Calculations on the ligand transfer F* + BCl3 → Cl* + BFCl2, which hands Cl to a top Sn atom (originally bonded to 6 F; already with 1 Cl in place of as many F) on SnF4(001) slab (1.65 nm² slab cell) with r²SCAN+rVV10 yield a Bader charge of the reacting Sn atom at the transition state of 2.55 e, a Bader charge of the reacting F atom at the transition state of -0.83 e, a Bader charge of the reacting B atom at the transition state of 2.20 e and a Bader charge of the reacting Cl atom at the transition state of -0.54 e. With r²SCAN+rVV10, we obtain for the ligand transfer O* + PF5 → O-PF4* + F*, which hands F to a top Sn atom (originally bonded to 5 O) on SnO2 (rutile, P4₂/mnm, clean (110) surface) (1.29 nm² slab cell) (remark: sensitive to the slab's thickness; the saddle may be that of another motion) a Bader charge of the reacting Sn atom at the transition state of 2.65 e, a Bader charge of the reacting O atom at the transition state of -1.43 e, a Bader charge of the reacting P atom at the transition state of 3.99 e and a Bader charge of the reacting F atom at the transition state of -0.74 e.